Simulation summary

Formula & Symmetry & Theory & Remark & Bulk modulus [GPa] \\
\hline
tetragonal La$_2$AsSe & No. 123 & PET-OMAD-S (machine-learned potential) & - & 73 \\
Cd2MnI2Cl4 & C2/m & rVV10 & - & 20 \\
Cd4 S1 Se1 Te2 & I-42m, tetragonal & GGA-PBEsol & - & 48 \\
MnGa2O4 & I-4 & LDA & - & 93 \\
cubic LuNbAl$_4$ & No. 216 & GGA-PBEsol & - & 116 \\
cubic LaAgSn & No. 216 & GGA-PBEsol & - & 70 \\
ZrPd2Zn & P63/mmc & GGA-PBEsol & - & 159 \\
orthorhombic Ca$_4$TeSeF$_4$ & No. 65 & GGA-PBEsol & doubtful: it relaxed to a cell whose proportions differ from the given one's by over 8% & 62 \\
monoclinic Ta$_6$C$_5$ & No. 12 & PET-OMAD-S (machine-learned potential) & - & 257 \\
Ti6GaN & R-3 & GGA-PBEsol & - & 138 \\
La2TeSeHF & Imm2 & PET-MAD-S 1.6 (machine-learned potential) & - & 70 \\
ScInS2 & R3m & GGA-PBEsol & - & 52 \\